First-principles data

At the r2SCAN level, Cu3NiO6 (Cmmm) (remark: the magnetic order is undecided) shows a largest local moment of 0.95 μB, a magnetization of 0.26 T, an absolute spin polarisation at the Fermi level of 7 % and a magnetic energy difference ΔE = E_other − E_FM (lowest-energy other order) of -2 meV per magnetic atom.
According to r2SCAN, the (01-12) surface plane of InCd2Cu2 (P-3m1) has a surface energy per unit area of 0.9 J/m^2.
According to the study of adsorption in HSE06+D4 (starting from r2SCAN's structures), the (110) surface plane of Rh2Ni3La (Cmmm) (remark: on one of two sides that nearly tie) has a N adsorption energy (HSE06+D4) of -0.69 eV and a nitrogen adsorption energy minus oxygen adsorption energy using HSE06 with the D4 dispersion correction of 0.28 eV.
According to r2SCAN, TiHoGe (P4/nmm) has an elongation of the equilibrium crystal habit of 1, a Wulff shape flatness of 1.63, a dominant facet family's share of the equilibrium crystal shape (ECS) area of 49.3 %, an area-weighted mean surface energy from the Wulff construction of 1.22 J/m^2, a formation energy ΔE_f for a 5 nm crystallite of -0.596 eV per atom and an ECS sphericity of 0.87.
At the r2SCAN level, an isolated Te impurity in TaTi7N8 (Fm-3m) shows a heat of solution of tellurium on the nitrogen sublattice of 7.25 eV, a solution energy of Te on the N site at saturation of 7.71 eV and a relaxation volume of Te on the N site of 21.7 Å³.
At the r2SCAN+rVV10 level, the (110) surface plane of PbLa3O (Pm-3m) shows a surface energy per unit area of 1.2 J/m^2.
At the PBEsol level, NbAs (I41md) shows a modulus of rigidity of 98 GPa and a modulus of elasticity in tension of 248 GPa.
According to r2SCAN, the (103) surface plane of ZnCuMg (Imma) has a WF of 4.1 eV.
According to HSE06, Ga2Al4O9 (P-3c1) has a calculated smallest direct band-gap energy E_g,dir of 6.68 eV and a calculated fundamental gap including spin–orbit effects of 6.62 eV.
According to r2SCAN, Cu10MgY (R3m) has a volume per atom of 14 Å³ per atom.
According to r2SCAN, the (102) surface plane of GaLi5Ge2O8 (P21) has a surface energy per unit area of 0.8 J/m^2.
At the RPBE level, In4AgNi (P4/nbm) (slab: large) (remark: −1.35 eV on another face) shows an E_ads of CO (RPBE) of -0.92 eV.
According to r2SCAN, Zr5TcZn4 (P4/mmm) has a crystal density of 7.41 g/cm3, an energy relative to competing phases of -2 meV/atom, an atomization energy per atom of 4.43 eV per atom and an electronic DOS g(E_F) of 0.33 per eV per atom.
According to r2SCAN, ordered Ge0.5Si0.5O2 (P3121) has a compression modulus of 43 GPa.
At the r2SCAN+rVV10 level, the (20-21) surface plane of Zn2MgP2 (P-3m1) shows a surface energy per unit area of 0.8 J/m^2.
At the r2SCAN level, the (10-14) surface plane of Cu4BaP2 (R-3m) shows a surface energy per unit area of 0.8 J/m^2.
At the HSE06 level, BeInAlTe4 (I-4) shows a calculated smallest direct band-gap energy E_g,dir of 1.91 eV.
According to r2SCAN, the (213) surface plane of CdAg2GeTe4 (I-4) (remark: may be polar) has a surface energy per unit area of 0.3 J/m^2.
At the G0W0 from r2SCAN level, calcium metagermanate perovskite (Pnma) shows a calculated difference between the direct and fundamental G0W0 band gaps without excitonic effects of 0.06 eV.
At the r2SCAN+rVV10 level, TlGeI3 (Pnma) shows a modulus of rigidity of 11 GPa and a modulus of elasticity in tension of 27 GPa.
According to r2SCAN, Mn3Ir5 (Cmmm) has a largest local moment of 3.51 μB, a magnetization of 0.22 T, an absolute spin polarisation at the Fermi level of 49 % and a magnetic energy difference ΔE = E_other − E_FM (lowest-energy other order) of -200 meV per magnetic atom.
According to r2SCAN, GaMg2AgS4 (I-42m) has a net magnetic moment μ of 0.0 Bohr magnetons per atom.
According to r2SCAN, Hf5O2 (C2/c) has an elongation of the equilibrium crystal habit of 1.03, a Wulff shape flatness of 1.024, a dominant facet family's share of the equilibrium crystal shape (ECS) area of 25 %, an area-weighted mean surface energy from the Wulff construction of 1.96 J/m^2, a formation energy ΔE_f for a 5 nm crystallite of -1.386 eV per atom and an ECS sphericity of 0.94.
According to r2SCAN+rVV10, the (11-20) surface plane of 8H-carborundum has a surface energy per unit area of 3.4 J/m^2. Measurements on SiC (hexagonal, P63mc) find a mean surface energy of 3 J/m².
According to r2SCAN, the (100) surface plane of Ni7Ge4 (Imm2) (non-spin-polarized) has a WF of 4.9 eV.
At the r2SCAN+rVV10 level, the (010) surface plane of NiTaTe2 (Pmna) (non-spin-polarized) shows a surface energy per unit area of 0.2 J/m^2.
According to r2SCAN, zinc orthosilicate phase II has a r2SCAN-calculated ε_inf of 3.22.
At the r2SCAN level, Ga2Mn5Si (C2/m) shows a compression modulus of 128 GPa.
According to r2SCAN, PbIn2ZnP4 (I-42m) has a crystal density of 5.24 g/cm3, an energy relative to competing phases of 89 meV/atom and an atomization energy per atom of 3.05 eV per atom.
According to r2SCAN, Sc5Zr4N10 (P-1) has an area-weighted mean surface energy from the Wulff construction of 1.369 J/m^2, a dominant facet family's share of the equilibrium crystal shape (ECS) area of 32 %, a Wulff shape flatness of 1.04, an elongation of the equilibrium crystal habit of 1.01, an ECS sphericity of 0.82 and a formation energy ΔE_f for a 5 nm crystallite of -1.855 eV per atom.
At the DD-r2SCANH with spin-orbit coupling level, rutile GeO2 (P42/mnm) shows a calculated band gap of 5.1 eV. Experiment gives GeO2 (P42/mnm) a band gap of 4.68 eV (rutile).
According to r2SCAN+rVV10, the (010) surface plane of Cd2HgTe3 (Cc) has a depth of the conduction band minimum below the vacuum level in semilocal DFT of 4.79 eV and a depth of the valence band maximum below the vacuum level in semilocal DFT of 5.40 eV.